HSE06 on r²SCAN geometries gives a Zn atom (bonded to 4 O at 1.94 to 2.02 Å) in amorphous Ga-Zn oxide (Ga:Zn = 1:2) (defect-free, quenched sample 3) (remark: such values missed their lab check; a learned potential made the glass; the sign means little, as η is near 1) a ⁶⁷Zn quadrupolar coupling constant C_Q of -20.3 MHz.

HSE06 on r²SCAN geometries gives a Zn atom (bonded to 4 O at 1.96 to 2.03 Å) in a-Ga-Zn-O (cation ratio Ga:Zn = 1:1) (defect-free quenched configuration #3) (remark: such values missed their lab check; a learned potential made the glass) a ⁶⁷Zn quadrupolar coupling constant C_Q of -13.7 MHz.